When the fcc Ir Σ5(310)[001] symmetric tilt grain boundary with substitutional Th (0.23 nm² of boundary per Th atom, tensile test along the boundary normal at T = 0 K, in-plane lattice constants held fixed, 44-site bicrystal, shortest in-plane dimension 3.9 Å, boundary separation 14 Å) is calculated with r2SCAN meta-GGA (remark: a rearranged structure's, as its atoms slid first), the mean transverse (lateral) stress at maximum normal stress, positive in tension is 11.5 GPa and the shear stress on the boundary plane at the highest normal stress is 0.0 GPa.